First-principles data

| formula | system | theory | remark | adsorption energy, with more negative values meaning stronger binding [eV] |
|---|---|---|---|---|
| CO2 adsorbed on Ir(211) precovered with 9.1 O per nm² | 1.09 nm² cell | r2SCAN+rVV10//rev-vdW-DF2 | the same calculation in rev-vdW-DF2 missed its lab check on clean surfaces; the layer has a lower arrangement that the search missed; the search may have missed a lower arrangement of the layer | -0.41 |
| Si2H6 adsorbed on a Ni/Si-terminated NiSi(111) slab already carrying 0.6 iPr-dad per nm² | 1.54 nm² cell, iPr-dad: 1,4-diisopropyl-1,4-diazabutadiene | rev-vdW-DF2 | this method missed its lab check on clean surfaces; an adsorbed state may be short-lived | -0.49 |